Calculated properties

* V3Mo3Si2 (space group #155): GGA-PBEsol mean density of states in a window of roughly ±0.2 eV centred on E_F 0.411 states/eV per atom
* Cd5ZnS2Se4 (space group #8), neutral Zn interstitial (Zn_i), 36 atoms per supercell, pure elements as reference: r2SCAN meta-GGA E_form 2.15 eV
* HfSn3S2Se6 (space group #6), I substituting for S (I_S) (next to 1 Hf and 2 Sn), 1 out of 4: r²SCAN+D3(BJ) substitutional energy 0.02 eV
* Ti2Ir6B (space group #123), neutral B vacancy (V_B), 36 atoms per supercell, pure elements as reference: HSE06 hybrid DFT (remark: doubtful: it includes the strain energy of another functional's geometry) E_form -0.78 eV
* BaCdOSe (space group #186): RS-DDH theoretical largest spacing between adjacent energy levels near the Fermi level 2.981 eV, theoretical HOMO-LUMO energy gap ΔE_HL 2.981 eV
* Rb2O (space group R-3m): GGA-PBEsol lattice parameter a 4.171 Å, cell parameter along the c axis 37.74 Å, ρ 3.275 g/cm^3, average nearest-neighbour interatomic distance 2.727 Å, minimum interatomic distance 2.723 Å; vs expt.: Rb2O (cubic, Fm-3m): density = 4 g/cm³ (298 K)
* BaSiTe3(001) surface (space group #2), t_film = 7.9 Å: HSE12 (remark: doubtful: it includes the strain energy of another functional's geometry) surface energy per unit area 0.20 J m-2
* TiV2N (space group #129), Hf substituting for Ti (Hf_Ti), 1 out of 8: SevenNet-0 (machine-learned potential) substitutional energy 0.21 eV
* BaLaNiBiO6 (space group Cm), Mo substituting for Bi, 1 in 4: r²SCAN+rVV10 total magnetization of the cell 7.074 μ_B, maximum spin magnetic moment on a single atom 1.603 μ_B
* CrPd14Te (space group #123), neutral Te on the Pd site (Te_Pd) (site 3 of 5), 32 atoms/cell: r²SCAN+rVV10 mean density of states in a window of roughly ±0.4 eV centred on E_F 0.988 states/eV per atom, spin polarization P close to the Fermi level 17.97 %, maximum spin magnetic moment on a single atom 3.484 μ_B
* Ca4Ag3Bi8 (space group #115), neutral Bi vacancy (V_Bi) (site 1 of 4), 30 atoms per supercell, pure elements as reference: BEEF-vdW (remark: doubtful: it includes the strain energy of another functional's geometry) E_form 0.09 eV
* Ca2PbSnO6, (010)-oriented film, thickness: approx. 12 Å, indexing: ordered cell, substitution: Se for outermost O: vdW-DF2 electron affinity (EA) 5.84 eV
* Sr4P2ClBr (space group P2/m), neutral P vacancy (site 2 of 2), 32-atom cell, from the pure elements: SevenNet-l3i5 (machine-learned potential) E_form 3.24 eV
* SrReO3 (space group C2/m), Sb substituting for Re, 1 in 6: r2SCAN meta-GGA substitutional energy 2.25 eV
* Cd5S3Se2 (space group #8), As substituting for S (As_S) (site 1 of 2), 1 out of 9: r2SCAN meta-GGA lattice parameter a 7.342 Å, lattice parameter b 21.27 Å, cell parameter along the c axis 4.236 Å, mean distance between the dopant and its 4 nearest neighbours 2.589 Å, relative change in volume per atom 0.711 %
* Ir2Co3 (space group #139), Pd substituting for Ir (Pd_Ir), 1 out of 10: HSE06 hybrid DFT maximum spin magnetic moment on a single atom 2.240 μ_B
* CoNiSi2 (space group P21), (001) surface, 4.4 Å film: r2SCAN meta-GGA average nearest-neighbour interatomic distance 2.264 Å, extent of the slab's atomic coordinates along the surface normal 2.800 Å, minimum interatomic distance 2.244 Å
* CsTlIn2I4 (space group #10), Rb substituting for Cs (Rb_Cs), 1 out of 4: HSE06 hybrid DFT substitutional energy 0.02 eV
* TiS2 (space group #141), Mn substituting for Ti (Mn_Ti), 1 out of 8: GGA-PBEsol substitutional energy 2.48 eV
* NiSeO4 (space group #63), S substituting for Se (S_Se), 1 out of 6: SCAN+rVV10 total magnetization of the cell 12 μ_B, maximum spin magnetic moment on a single atom 1.719 μ_B
* hexagonal MoTe2, Hf substituting for Mo (Hf_Mo), 1 out of 8: r2SCAN meta-GGA (remark: doubtful: it includes the strain energy of another functional's geometry) substitutional energy -0.69 eV
* YCu4Zn2(101) surface (space group #139), t_film = 11.6 Å: r²SCAN+SOC mean density of states in a window of roughly ±0.2 eV centred on E_F 0.489 states/eV per atom
* ScInO(10-11) surface (space group #166), t_film = 11.8 Å: HSE06 hybrid DFT (remark: doubtful: it includes the strain energy of another functional's geometry) surface energy per unit area 0.77 J m-2
* ZrNbMn4 (space group #164): PET-OMat-S (machine-learned potential) Hill shear modulus 45.92 GPa, polycrystalline Young's modulus (Hill) 126.7 GPa, elastic stiffness constant C11 239.7 GPa, elastic stiffness constant C12 159.8 GPa, elastic stiffness constant C13 133.8 GPa, elastic stiffness constant C33 245.0 GPa